monolayer SnS in the SnS-type structure, at +2% biaxial strain, relaxed from a polar start | r2SCAN+rVV10 (remark: not checked against measurements) | 2D stress σ along the armchair direction (σ > 0 for tension) 0.59 N/m | in-plane 2D stress along zigzag (negative if compressive) 1.08 N/m
SnS-type SnTe monolayer, at +2% biaxial strain, relaxed from a polar start | r2SCAN+rVV10 (remark: not checked against measurements) | 2D stress σ along the armchair direction (σ > 0 for tension) 0.67 N/m | in-plane 2D stress along zigzag (negative if compressive) 1.09 N/m
an SnS-type monolayer of GeS, at +2% strain along the zigzag axis with the other axis held, relaxed from a polar start | DFT (LDA) (remark: not checked against measurements) | 2D stress σ along the armchair direction (σ > 0 for tension) 0.56 N/m | in-plane 2D stress along zigzag (negative if compressive) 1.13 N/m
SnS-type SnSe monolayer, at +4% biaxial strain, relaxed from a polar start | r2SCAN+rVV10 (remark: not checked against measurements) | 2D stress σ along the armchair direction (σ > 0 for tension) 1.13 N/m | in-plane 2D stress along zigzag (negative if compressive) 1.94 N/m